Calculated properties

ScNi<sub>5</sub> (space group Cmmm)
functional: vdW-DF-cx
remark: doubtful: it includes the strain energy of another functional's geometry
formation energy from the elements: -0.25 eV/atom

Hf3ZrTi2N6 (space group P-6m2)
functional: DFT-LDA
remark: doubtful: it includes the strain energy of another functional's geometry
formation energy from the elements: -2.31 eV/atom

ordered K<sub>0.5</sub>Li<sub>0.5</sub>SnBr<sub>3</sub> (space group R3)
functional: r2SCAN+D3(BJ)-ATM
formation energy from the elements: -1.37 eV/atom

AgCu5 (space group P4/mmm)
functional: r2SCAN meta-GGA
formation energy from the elements: 0.06 eV/atom

Hg<sub>3</sub>S<sub>2</sub>Se (space group Cmc2<sub>1</sub>)
functional: SevenNet-l3i5 (machine-learned potential)
formation energy from the elements: -0.16 eV/atom

KBaLaWO<sub>6</sub> (space group F-43m)
functional: r2SCAN meta-GGA
formation energy from the elements: -2.94 eV/atom

MgCu<sub>2</sub>GeTe<sub>4</sub> (space group I-42m)
functional: DFT (PBEsol)
formation energy from the elements: -0.23 eV/atom

LaGaAl (space group P63/mmc)
functional: optPBE-vdW
formation energy from the elements: -0.63 eV/atom

Ti<sub>6</sub>GaSi (space group P-6m2)
functional: DFT (PBEsol)
formation energy from the elements: -0.44 eV/atom

Zr<sub>3</sub>CoAu<sub>5</sub>Al<sub>3</sub> (space group Imm2)
functional: N12
formation energy from the elements: -0.52 eV/atom

AgCuSn (space group P-6m2)
functional: RPA@r2SCAN
formation energy from the elements: 0.13 eV/atom

NaBeSb (space group P63/mmc)
functional: r2SCAN+D3(BJ)
formation energy from the elements: -0.28 eV/atom

ordered Cs<sub>0.5</sub>Rb<sub>0.5</sub>CaAs (space group P4mm)
functional: HSE06 hybrid DFT
formation energy from the elements: -0.95 eV/atom

Ag<sub>2</sub>CdVTe<sub>4</sub> (space group I-42m)
functional: revTPSS
remark: doubtful: it includes the strain energy of another functional's geometry
formation energy from the elements: -0.03 eV/atom

Al4SnSiSe2 (space group I-4)
functional: PET-OMat-S (machine-learned potential)
formation energy from the elements: -0.25 eV/atom

Ti<sub>6</sub>InSn (space group P-6m2)
functional: r2SCAN meta-GGA
formation energy from the elements: -0.27 eV/atom

Ag<sub>2</sub>CdSnSe<sub>4</sub> (space group I-42m)
functional: r2SCAN meta-GGA
formation energy from the elements: -0.41 eV/atom
measured: Ag2CdSnSe4 (orthorhombic, Cmc21): formation enthalpy -300.8 kJ/mol (298 K, EMF)

Pb<sub>3</sub>HgSnS<sub>5</sub> (space group R3m)
functional: PET-OMat-S (machine-learned potential)
formation energy from the elements: -0.40 eV/atom

BaBiAsO6 (space group P312)
functional: DFT (PBEsol)
formation energy from the elements: -1.62 eV/atom

LaMgPd<sub>2</sub>Zn (space group I-4m2)
functional: DFT-LDA
remark: doubtful: it includes the strain energy of another functional's geometry
formation energy from the elements: -0.63 eV/atom

Na<sub>2</sub>MnO<sub>2</sub> (space group P-3m1)
functional: DFT (PBEsol)
formation energy from the elements: -1.26 eV/atom

ordered Hf<sub>0.5</sub>Zr<sub>0.5</sub>B<sub>2</sub> (space group Pmmm)
functional: HSE06 hybrid DFT
remark: doubtful: it includes the strain energy of another functional's geometry
formation energy from the elements: -1.11 eV/atom

ordered In<sub>0.5</sub>Ga<sub>0.5</sub>Se (space group R3m)
functional: r2SCAN meta-GGA
formation energy from the elements: -0.44 eV/atom

FeCu<sub>3</sub> (space group P4/mmm)
functional: PET-OMat-S (machine-learned potential)
remark: doubtful
formation energy from the elements: 0.20 eV/atom